Computed values

[r2SCAN] Sr4RuO6 (R-3c): C11 = 167 GPa, C12 = 70.8 GPa, C13 = 63.1 GPa, C33 = 235 GPa, C44 = 55.9 GPa, C14 = 3.7 GPa
[r2SCAN+U] magnesium chromium oxide (Mg3Cr3O8) (R-3m): C11 = 321 GPa, C12 = 129 GPa, C13 = 102 GPa, C33 = 303 GPa, C44 = 67.0 GPa, C14 = 24.4 GPa
[r2SCAN] lanthanum cobalt ruthenium silicide (La4Co3RuSi4) (P-4m2): C11 = 161 GPa, C12 = 43.2 GPa, C13 = 33.8 GPa, C33 = 44.5 GPa, C44 = 25.4 GPa, C66 = 88.3 GPa
[r2SCAN] intermetallic Ta3VIr4 (P2/m): C11 = 489 GPa, C12 = 190 GPa, C13 = 215 GPa, C22 = 483 GPa, C23 = 169 GPa, C33 = 498 GPa
[r2SCAN] intermetallic RhPdCuZn (F-43m): C11 = 210 GPa, C12 = 173 GPa, C44 = 108 GPa
[r2SCAN] intermetallic WMo3Cr4 (Pmmm): C44 = 169 GPa, C55 = 102 GPa, C66 = 102 GPa
[r2SCAN] Eu2Mg3H10 (C2/m): C44 = 29.6 GPa, C55 = 30.9 GPa, C66 = 21.5 GPa, C15 = -6.1 GPa, C25 = 2.8 GPa, C35 = 3.6 GPa
[r2SCAN+rVV10] 1T-TiSeS (P3m1): C11 = 132 GPa, C12 = 29.1 GPa, C13 = 11.2 GPa, C33 = 41.5 GPa, C44 = 13.0 GPa, C14 = -3.5 GPa